First-principles data

[r2SCAN with HSE06 band edges] orthorhombic strontium bismuth tantalum oxide (Cmc2₁), Pt interstitial (Ptᵢ), in the growth that favours it most, with chemical potentials relative to the elements of 0 eV for Pt (remark: a lower state may be missing; not checked against measurements): defect formation energy ΔHD,q (q = +4, EF = EV) = -4.82 eV, defect formation energy ΔHD,q (q = +3, EF = EV) = -3.41 eV, defect formation energy ΔHD,q (q = +2, EF = EV) = -2.14 eV, defect formation enthalpy with the Fermi energy at midgap = 1.63 eV
[hybrid DFT (HSE06)] A-lanthanum sesquioxide, Cu replacing La (Cu_La), with the pure elements as reservoirs (remark: a hybrid suits this metal reservoir poorly; not checked against measurements): defect formation energy ΔHD,q (q = -1, EF = EV) = 10.18 eV, defect formation energy ΔHD,q (q = -2, EF = EV) = 12.65 eV